oxygen-deficient, lanthanum-doped HfO2 in the tetragonal P42/nmc structure (compensating vacancies on 3.12% of O sites, dopants on 12.5% of cation sites and filling one by one the adjacent cation layers stacked along b of the polar cell), Hf28La4O62 periodic cell, no epitaxial constraint, relaxed lattice
functional: DFT-HSE06
remark: not checked against measurements; the tetragonal cell is distorted, and is tetragonal only on average
⟨ε∞⟩: 4.39

gaseous SbH3, name: antimony trihydride
functional: binary-encounter-Bethe (BEB) theory on G0W0 levels//ωB97X-D3(BJ)
remark: not checked against measurements
peak position of the electron-impact ionization cross section: 53 eV